Simulation summary

We ran r²SCAN on Pd3Te4 (space group C2/m) and found that its width of the energy range where the principal components of Re ε differ in sign is 0.00 eV. We ran r²SCAN on CaAgO2 (space group Cmme) and found that its width of the energy range where the principal components of Re ε differ in sign is 0.97 eV. We ran r²SCAN on Ta8Nb (space group I4/mmm) and found that its width of the energy range where the principal components of Re ε differ in sign is 0.00 eV. We ran r²SCAN on epsilon1-Cu3Ge (space group Pmmn) and found that its width of the energy range where the principal components of Re ε differ in sign is 0.00 eV. We ran r²SCAN on NiCu3 (space group Pmmn) and found that its width of the energy range where the principal components of Re ε differ in sign is 0.00 eV. When Hf5BN4 (space group I4/m) is calculated with r²SCAN, the width of the energy range where the principal components of Re ε differ in sign is 0.00 eV. When TiW (space group I4/mmm) is calculated with r²SCAN, the width of the energy range where the principal components of Re ε differ in sign is 0.00 eV. When C14 Laves phase ErRe2 is calculated with r²SCAN, the width of the energy range where the principal components of Re ε differ in sign is 0.00 eV. When Ca2In3Sn (space group Pmm2) is calculated with r²SCAN, the width of the energy range where the principal components of Re ε differ in sign is 0.00 eV. When Ni2Ir (space group Cmcm) is calculated with r²SCAN, the width of the energy range where the principal components of Re ε differ in sign is 0.00 eV.